Computed values

## Cd₂MgTe₃ (Cc)
AMSET without the carriers' screening of phonons (r2SCAN's bands fitted to HSE06's, with spin-orbit coupling) results
Seebeck coefficient with 10¹⁹ electrons per cm³ at 900 K by AMSET: -200 μV/K
rate at which polar phonons scatter electrons in the pure crystal at 900 K: 118.5 per ps
share of polar phonons in the pure crystal's scattering of electrons at 900 K: 94 %

## chalcopyrite copper gallium telluride
AMSET without the carriers' screening of phonons (r2SCAN's bands fitted to HSE06's, with spin-orbit coupling) results
Seebeck coefficient with 10¹⁹ electrons per cm³ at 900 K by AMSET: -343 μV/K
rate at which polar phonons scatter electrons in the pure crystal at 900 K: 41.8 per ps
share of polar phonons in the pure crystal's scattering of electrons at 900 K: 69 %
conductivity with 10¹⁹ electrons per cm³ at 900 K by AMSET: 113 S/cm

## AgZnGaSe3 (Cm)
AMSET without the carriers' screening of phonons (r2SCAN's bands fitted to HSE06's, with spin-orbit coupling) results
Seebeck coefficient with 10¹⁹ electrons per cm³ at 900 K by AMSET: -193 μV/K
rate at which polar phonons scatter electrons in the pure crystal at 900 K: 89.1 per ps
share of polar phonons in the pure crystal's scattering of electrons at 900 K: 94 %

## YVO₈Se₂ (P2₁/c)
AMSET without the carriers' screening of phonons (r2SCAN's bands fitted to HSE06's, with spin-orbit coupling) results
Seebeck coefficient with 10¹⁹ electrons per cm³ at 900 K by AMSET: -589 μV/K
share of polar phonons in the pure crystal's scattering of electrons at 900 K: 35 %

## As₂Te₂S (R-3m)
AMSET without the carriers' screening of phonons (r2SCAN's bands fitted to HSE06's, with spin-orbit coupling) results
Seebeck coefficient with 10¹⁹ electrons per cm³ at 900 K by AMSET: -330 μV/K
rate at which polar phonons scatter electrons in the pure crystal at 900 K: 101.8 per ps
share of polar phonons in the pure crystal's scattering of electrons at 900 K: 86 %

## Zn₂MgTe₃ (Cc)
AMSET without the carriers' screening of phonons (r2SCAN's bands fitted to HSE06's, with spin-orbit coupling) results
Seebeck coefficient with 10¹⁹ electrons per cm³ at 900 K by AMSET: -212 μV/K
rate at which polar phonons scatter electrons in the pure crystal at 900 K: 83.9 per ps
share of polar phonons in the pure crystal's scattering of electrons at 900 K: 92 %

## zincblende aluminum antimonide, temperature: 900, carriers: electrons, doping: 19
AMSET, without screening, in r2SCAN with spin-orbit coupling results
Seebeck coefficient with 10¹⁹ electrons per cm³ at 900 K by AMSET: -481 μV/K

## AlCdSbTe (R3m)
AMSET without the carriers' screening of phonons (r2SCAN's bands fitted to HSE06's, with spin-orbit coupling) results
Seebeck coefficient with 10¹⁹ electrons per cm³ at 900 K by AMSET: -417 μV/K
rate at which polar phonons scatter electrons in the pure crystal at 900 K: 72.2 per ps

## Bi₂AgSe₃Cl (C2/m), temperature: 900, bands: hse06, carriers: electrons, doping: 19
AMSET without the carriers' screening of phonons (r2SCAN's bands fitted to HSE06's, with spin-orbit coupling) results
Seebeck coefficient with 10¹⁹ electrons per cm³ at 900 K by AMSET: -229 μV/K
peak power factor with electrons at 900 K by AMSET: 4.5 μW/(cm K²)
peak power factor with electrons at 900 K by AMSET along the best axis: 10.7 μW/(cm K²)
ratio of the best axis's peak power factor with electrons at 900 K by AMSET to the worst axis's at that doping: 9.5
peak figure of merit with electrons at 900 K for an assumed lattice: 0.32